Calculated properties

According to PBEsol ΔSCF on r²SCAN+rVV10 geometries, a surface Rh atom (bonded to 9 Rh, and to Ta of the adsorbate; level with the adsorbate-free surface's top heavy atom) beside intact adsorbed TaF5 on clean Rh(111) (adsorbed at an areal density of 1.01/nm²) (remark: its lab check passed, but had no case like this) has a core-level Rh 3d5/2 binding energy (from the Fermi level, calibrated to one measured line) of 306.80 eV and a core-level Rh 3d5/2 binding-energy shift (relative to the substrate's own line) of -0.42 eV.